Calculations on a V$_\text{S}^{×}$ center (next to 1 Sn and 2 Zr) in ZrSnS$_{4}$ (Imma, #74) (supercell of 24 atoms) with PBEsol (remark: doubtful) yield a net spin magnetic moment per cell of 0.333 μ_B and a largest local spin magnetic moment μ$_{spin}$ of 0.041 μ_B.
With HSE06@PBE, we obtain for SnGeSTe (Cm, #8) a calculated energy gap of 0.68 eV.